Simulation summary

r2SCAN ΔSCF on r2SCAN+rVV10 geometries gives a surface Ru atom (bonded to 9 Ru, and to C of the adsorbate; 1.2 Å below the adsorbate-free surface's top heavy atom) beside reacted ZnMe2 (split into CH3Zn (on Ru) and CH3 (on Ru)) on (0001) face of ruthenium with 25% of its hcp hollows filled by oxygen in a 2×2 superstructure (coverage = 0.99/nm2) (remark: its lab check passed, but had no case like this; other products may be lower) a Ru 3d5/2 core-level binding energy relative to E_F (calibrated against one experimental peak) of 279.61 eV, a binding energy offset of the ruthenium 3d5/2 photoemission peak from the substrate's own peak of -0.38 eV, an initial-state Ru 3d5/2 chemical shift referenced to the substrate signal of -0.34 eV and a final-state contribution to the Ru 3d5/2 core-level shift relative to the substrate peak of -0.04 eV.